DFT results

According to HSE06, a Ga vacancy near the interface of SiO2 on GaN(1-100) (4.3 Å into the GaN from interface 2, at a site bonded to 4 N) (remark: one site in one model; a metastable level; the defect moves or rebonds away from this site; not converged with the cell's size; this method missed its lab check) has a vertical transition level relative to the valence band maximum of GaN, q = +3 → +2 of 2.10 eV, an energy gained by relaxing the defect in charge state +2 from the geometry of charge state +3 of 0.96 eV, a vertical transition level relative to the valence band maximum of GaN, q = +2 → +3 of 0.16 eV, an energy gained by relaxing the defect in charge state +3 from the geometry of charge state +2 of 0.99 eV and a mass-weighted displacement ΔQ between charge states +3 and +2 of 4.6 amu^½ Å.